First-principles data

## PtCu (space group P4/mmm)
PBEsol results
mean atomic volume: 13.3 Å^3/atom

## ScPSe (space group I4/mmm)
HSE06 results
remark: doubtful: it includes the strain energy of another functional's geometry
E_f: -1.34 eV/atom

## RbLiZnO2 (space group C2/m)
MACE-MPA-0 (machine-learned potential) results
mean atomic volume: 14.5 Å^3/atom

## Ca3GaN (space group Pm-3m)
vdW-DF3-opt1 results
remark: without LO-TO splitting
maximum zone-center phonon frequency (no LO-TO splitting): 311 cm⁻¹

## MgV4InN2 (space group P-6m2)
PBEsol results
resistivity ρ at 300 K: 32.1 uOhm cm

## SrCa2SSe2 (space group Immm)
PBEsol results
remark: without LO-TO splitting
maximum zone-center phonon frequency (no LO-TO splitting): 223 cm⁻¹

## Ag2AuCu (space group P4/mmm)
MACE-MPA-0 (machine-learned potential) results
G_Hill: 27.91 GPa
Young's modulus E in the Hill approximation: 76.70 GPa
C11: 148.3 GPa
C12: 67.09 GPa
C13: 92.92 GPa
C33: 112.7 GPa

## MgCd2S3 (space group Immm), +3% [010]/[001] shear strain
PBEsol results
lowest q = 0 optical phonon frequency ν_opt (minus sign if imaginary): 78.42 cm⁻¹
average κL at 300 K: 2.830 W/(m·K)
directionally averaged lattice thermal conductivity at 300 K without isotope scattering: 2.841 W/(m·K)